First-principles data

WMoCr (I4mm); r²SCAN; average W Bader charge -0.22 e; average Mo Bader charge -0.04 e; average Cr Bader charge 0.26 e
La2RhPt3As4 (P-4m2); r²SCAN; average La Bader charge 1.66 e; average Rh Bader charge -0.42 e; average Pt Bader charge -0.80 e; average As Bader charge -0.12 e
CsBiHgTe₃ (Cmcm); r²SCAN+rVV10; average Cs Bader charge 0.77 e; average Bi Bader charge 0.88 e; average Hg Bader charge 0.08 e; average Te Bader charge -0.58 e
cubic Laves phase HfCo₂; r²SCAN; average Hf Bader charge 1.42 e; average Co Bader charge -0.71 e